First-principles data

formula, symmetry, case, method, remark, result
indium gallium zinc oxide, No. 160, interstitial Cr atom (Crᵢ), DD-RSH-CAM, a lower state may be missing; less sure for a partly filled d or f shell; an unsure finite-size correction; the carriers may be the host's own; a charge may not be stable; the host's gap may be too wide; the guest may have taken a host atom's site; this method missed its lab check, (4+/6+) defect level above the top of the valence band 0.52 eV; (4+/6+) defect level below the bottom of the conduction band 3.94 eV
"In-Ga-Zn oxide (amorphous, 3:1:1 metal atomic ratio)", -, "In atom (neighbours O at 2.07, 2.14, 2.15, 2.29 and 2.38 Å; H at 1.89 Å; nearest metal Zn at 2.93 Å; 1.89 Å from the defect) at interstitial H (charge -1; as H on metal; nearest metals In at 1.9 Å, In at 2.0 Å, In at 2.7 Å, Zn at 2.9 Å and In at 3.2 Å)", LAK on r2SCAN geometries, "such values missed their lab check, which had only other elements; a learned potential made the glass; usually not the lowest form at this charge; includes a lasting rearrangement of the glass", ¹¹⁵In quadrupolar coupling constant C_Q -165 MHz; EFG asymmetry parameter η 0.79
"In-Ga-Zn oxide (amorphous, 4:2:3 metal atomic ratio)", -, "Zn atom (bonded to 4 O; 2.45 Å from the defect) at interstitial H (charge +1; as a hydroxyl; nearest metals Zn at 2.4 Å, In at 2.5 Å, Zn at 2.6 Å, In at 2.7 Å and Ga at 3.0 Å)", DFT-r2SCAN, such values missed their lab check; a learned potential made the glass, ⁶⁷Zn NMR quadrupolar coupling parameter C_Q 44.0 MHz; EFG asymmetry parameter η 0.41
IrF5 adsorbed on Al/Ir-terminated IrAl(110), -, -, rev-vdW-DF2, "some starts fell apart, so it may be short-lived", "shortest bond between an Ir atom of the adsorbate and an Ir atom of the surface 2.52 angstrom; shortest interfacial F–Al bond, adsorbate F to surface Al 1.85 angstrom; d_max(Ir-F) within the adsorbate 2.06 angstrom"
"4H-SiC(0001), with one H on each top Si atom", -, "etch step (*C)3SiH + NF2(g) → (*C)3Si• + NHF2(g) (NF2• taking H), 0.98 nm² cell", HSE06-D3(BJ)//r2SCAN+rVV10 with a CCSD(T) cluster correction, this method missed its lab check on barriers; on the hexagonally stacked one of this polytype's two terraces; semilocal DFT tends to lower or remove radicals' barriers, "forward barrier from the adsorbed state 1.00 eV; relative TS energy (separated reactants = 0) 0.91 eV; reverse activation energy relative to the adsorbed products 0.37 eV; effective barrier (largest energy rise from an earlier to a later state along the pathway, including desorption) 1.00 eV"
the gas-phase dissociation Rh(EtCp)(cod) → Rh(cod) + EtCp, -, "cod: 1,5-cyclooctadiene", ωB97M-V//ωB97X-D3(BJ), not checked against measurements, bond dissociation energy at 0 K 3.95 eV
Si₀.₇₅Ge₀.₂₅(001)/SiO₂ heterostructure with the Si₀.₇₅Ge₀.₂₅ epitaxially strained to Si, -, Ge atom (bonded to 3 Si at 2.38 to 2.39 Å and 1 Ge at 2.43 Å; 7.7 Å into the Si0.75Ge0.25 from the interface) in a stack, HSE06 ΔSCF, atoms' shifts narrowly missed their lab check; one small model of the interface; the alloy is an ordered stand-in, Ge 2p binding energy shift relative to the average inside the Si₀.₇₅Ge₀.₂₅ layer 0.00 eV
"W-doped InGaZnO₄ (R3m, 25% of In sites substituted, 3.1×10²¹ cm⁻³)", -, "host crystal with unmixed Ga and Zn layers at its undoped r2SCAN lattice constants, regularly spaced neutral dopants, without spin-orbit effects", LAK on r2SCAN geometries, "the same calculation in HSE06 missed its lab check; dopant states pin the Fermi level, so the carrier count is an estimate", Fermi level position above the VBM 2.792 eV; optical band gap widening 0.811 eV
amorphous SiO2 of low density, -, "one triplet O2 molecule, at one cell's bottleneck, centred 3.41 Å from the nearest atom of the undisturbed glass, closest contact O to O 3.04 Å", rev-vdW-DF2 on r2SCAN+rVV10 geometries, "not checked against measurements; the glass is a bond-switching model; the search can miss sites where the gas takes an electron or reacts; the top is approximate, as no saddle converged", "gas permeation barrier, taken as the maximum insertion energy along the easiest path through the glass with respect to the free gas -0.13 eV; diffusion energy barrier ΔE_diff (top of the easiest pathway through the glass, with the lowest-energy site as zero) 0.12 eV"
surface step SiHOC(CF₃)(CHC(CF₃)(O))* → SiOC(CF₃)(CHC(CF₃)(O))* + H* on the Rh(111) surface, -, -, RPBE//rev-vdW-DF2, -, E_a from the adsorbed reactant 0.13 eV
β-silicon nitride, No. 176, "Mg-P pair (MgSi–PSi), q = -1, point group C1", DFT-r2SCAN, further local modes may be missing, shortest P–N bond length at the defect 1.569 angstrom; net integrated spin magnetization 0 μB
gas-phase reaction NbH3Cp2 → NbH2Cp2 + H, -, -, r2SCAN+rVV10//PBE0-D3(BJ), not checked against measurements, "heat of reaction, ΔH, at 298 K 250.9 kJ/mol"
gas-phase reaction GeF4 + H2S → GeF3(SH) + HF, -, -, transition-state theory on CCSD(T)//PBE0-D3(BJ), not checked against measurements; the barrier from the reactants' complex may be much higher, log10 of the reaction frequency per molecule (s⁻¹) in 100 Pa of co-reactant at 200 °C -7.9; log10 of the reaction frequency per molecule (s⁻¹) in 100 Pa of co-reactant at 300 °C -5.9; log10 of the reaction frequency per molecule (s⁻¹) in 100 Pa of co-reactant at 400 °C -4.6
bare (1̄11) surface of monoclinic HfO₂, -, "band of the rock of CH3 bonded to Si (mixed with the antisymmetric Si-C stretch of CH3 bonded to Si; the 2nd highest in wavenumber of 3 such; 2 modes per cell) at the reacting site after the step SiMe3(NMe2) → SiMe3* + NMe2*, cell covering 1.3 square nanometres", r2SCAN+rVV10, the product may have lower forms, contribution of the assigned motion to the band 66 %
gas-phase reaction TiMe4 + HF → TiMe3F + CH4, -, -, PBE0-D3(BJ), not checked against measurements, "ΔrH(298 K) -225.6 kJ/mol; ΔrS(298 K, 1 bar) -2 J/(mol K)"
"o-HfO₂:Ce (Pca2₁, 12.5% of cations) with the dopants filling successive neighbouring cation planes stacked along [100]", -, "stress-free Hf₂₈Ce₄O₆₄ supercell, uniform ferroelectric switching through the tetragonal phase", r2SCAN+rVV10, "this method missed its lab check; the tetragonal structure is no minimum here, so the path may pass by others; real films switch at far lower fields", "forward intrinsic coercive field (maximum-slope estimate from the switching path) 14.4 MV/cm; intrinsic coercive field from max. dE/dP along the path, backward switching 14.7 MV/cm"
"2,2,6,6-tetramethyl-3,5-heptanedione (enol) adsorbed on bare Co(0001)", -, "coverage 0.68 per nm², intact", rev-vdW-DF2, -, closest bonding distance of adsorbate C to surface Co 2.01 angstrom
diamond (carbon), -, "substitutional Al (AlC), spin-polarized, total moment 2 μB at charge state +1 and 1 μB at charge state 0", DFT-HSE06, "from an extrapolated curve; such barriers missed their lab check, and real ones can be far lower", Marcus activation energy for hole capture by the defect in charge state 0 0.02 eV
bare Mo(110) surface relative to amorphous SiO₂ with 4.1 OH nm⁻², -, "initial uptake of Mo(CO)6 after the inhibitor C6H6 (100 Pa; a full layer wherever it stays), precursor pressure of 10 Pa", transition-state theory on r2SCAN+rVV10 (no better than guessing on published processes), "this method missed its lab check on sticking probabilities; first steps on ideal surfaces, not a film's selectivity; one patch of a glass that a learned potential made; the slab has a lower form; this approach missed its lab check on selectivity; uptake on Mo(110) is rough", log10(R_Mo(110)/R_SiO₂) for uptake at 150 °C 0.8; log10(R_Mo(110)/R_SiO₂) for uptake at 250 °C 0.4; log10(R_Mo(110)/R_SiO₂) for uptake at 350 °C 0.1
SiH₂F(a) → SiH₂(a) + F(a) on the Si-terminated (110) face of Mo₃Si, -, -, rev-vdW-DF2, -, "fluorine-silicon distance in the activated complex (bond being broken) 2.01 angstrom; abs(ν_imag) at the TS, rigid slab 121 cm^-1; net QTAIM charge on the adsorbate in the transition state -0.73 e; ZPE difference between transition state and initial state -0.03 eV"
wurtzite AlN alloyed with Nd at 4.17% of the cation sites, -, "fully relaxed, single Al₄₆Nd₂N₄₈ SQS", DFT (LDA), not checked against measurements, a 3.120 angstrom; lattice constant c 4.989 angstrom
"1.0×10²¹ cm⁻³ As-doped SiC (polytype 4H, P63mc, C-site dopant fraction 2.08%)", -, "neutral dopant in a periodic supercell, hexagonal site with 4 Si neighbors, undoped r2SCAN lattice parameters, 3m site symmetry, without SOC", DFT-r2SCAN, "not checked against measurements; another form is close in energy, and other methods may prefer it", "doping-induced valence band edge shift (aligned at the host cores) 0.023 eV; VBM spectral weight 96 %; proportion of the VBM wavefunction residing on As 4.2 %; CBM shift upon doping, with host-core alignment -0.089 eV; spectral weight retained by the conduction band edge 99 %; CBM weight on As 1.8 %"
"Si0.5Ge0.5(100)-(2×1), with one F on each dimer atom", -, "etch step (*Si)2(*SiF)GeF + F(g) → (*Si)(*SiF)GeF2 + *Si• (F• breaking the Ge-Si back bond, from the Ge side), at a site where one Ge atom starts bonded to F at 1.74, Si at 2.40, Si at 2.41, Si at 2.46 Å, 1.22 nm² cell", r2SCAN+rVV10, not checked against measurements; its electronic state is in doubt; one random arrangement of the alloy, reaction energy from the separated reactants to the product -2.96 eV
gas-phase reaction SeH(NHtBu) → SeH(NH2) + Me2C=CH2, -, -, r2SCAN-D4//PBE0-D3(BJ), not checked against measurements, "enthalpy of activation, ΔH‡, at T = 298 K for one step 226.1 kJ/mol"
gas-phase dissociative ionization e⁻ + HCOOMe → OCH3⁺ (rearranged) + HCO + 2 e⁻, -, parent molecule: methyl formate, CCSD(T)//ωB97X-D3(BJ), -, thermochemical onset at 0 K 11.39 eV
gaseous InCl2(NiPr2)⁺, -, "doublet, cation of: dichloro(diisopropylamido)indium", ωB97X-D3(BJ), -, q_Hirshfeld(In) 0.69 e; Hirshfeld charge q(Cl) per atom -0.16 e; Hirshfeld charge on the diisopropylamido ligand 0.62 e; Hirshfeld spin density on In 0.02; Hirshfeld spin population on each Cl atom 0.00; Hirshfeld spin population on the diisopropylamido ligand 0.98
gas-phase addition pathway from OsO₄ + H₂O to OsO₃(OH)₂, -, -, ωB97X-D3(BJ), -, entropy change from separated reactants to the transition state on the singlet potential energy surface at 298 K and 1 bar -135.4 J/(mol K); ZPE(TS) − ΣZPE(isolated reactants) for the singlet path 0.9 kJ/mol
an isolated pair of neutral H and Ar atoms, -, "lowest electronic state found, classical scattering by the repulsive part of the potential, by centre-of-mass energy", scalar-relativistic ωB97M-V, not checked against measurements, momentum-transfer cross section at 100 eV 0.795 Å²; momentum-transfer cross section at 300 eV 0.326 Å²; momentum-transfer cross section at 1000 eV 0.0904 Å²; momentum-transfer cross section at 3000 eV 0.0234 Å²
bare wurtzite ZnO(10-10), -, "Cl atom (in Cl2Hf; bonded to Hf, and to Zn of the surface; one of 2 alike) of the adsorbed product of the step HfCl3* → HfCl2* + Cl* (earlier: HfCl4 dissociates at its bond to Cl), coverage 0.75 per nm²", PBEsol ΔSCF on r2SCAN+rVV10 geometries, "its lab check passed, but had no case like this; the product may have lower forms", Cl 2p3/2 XPS peak position on a binding-energy scale zeroed at the adsorbate-free surface's vacuum level and calibrated with one measured line 204.09 eV
amorphous indium-gallium oxide (1:1 In:Ga), -, "O atom (bonded to 1 In and 2 Ga; 3.39 Å from the defect) at an O vacancy holding one H (charge -1; as H on metal; the missing O was bonded to 3 In; nearest metals In at 1.7 Å, In at 1.9 Å, In at 2.4 Å, Ga at 3.4 Å and In at 3.4 Å)", DFT-r2SCAN, "not checked against measurements; a learned potential made the glass; metals trap two of the electrons, and in HSE06 such forms are almost never as stable as charge +1; without the cell's charged background, about 0.2 eV higher per unit of positive charge; with the core hole its sign may differ", "initial-state contribution to the O 1s binding energy shift from the average over O atoms in the defect-free film 0.02 eV; initial-state contribution to the O 1s binding energy shift, referenced to the same atom with no defect present -0.06 eV"
the reaction Ru(EtCp)(dmpd)* + O* → Ru(CH3C(CH)CHC(CH2)CH3)(EtCp)* + OH* on Ru(0001), -, "dmpd: 2,4-dimethylpentadienyl", optB88-vdW//rev-vdW-DF2, "the same calculation in rev-vdW-DF2 missed its lab check; an adsorbed state has a lower form, perhaps behind a barrier", activation energy relative to the separately adsorbed reactants 1.10 eV
ordered Hf₀.₅Zr₀.₅O₂, No. 65, Ge dopant on a Zr site (GeZr), DFT-HSE06, a charge may not be stable, "zero-phonon line for electron capture in charge state +1 4.82 eV; relaxation energy for electron capture in charge state +1 1.51 eV; mean phonon energy of the q → q − 1 electron-capture transition with q = +1 50 meV; lower bound on the HR factor for electron capture at charge +1 30.1; configuration-coordinate crossing-point barrier for electron capture by the +1 charge state 1.81 eV; E_em (radiative e⁻ capture, initial charge +1) 3.31 eV"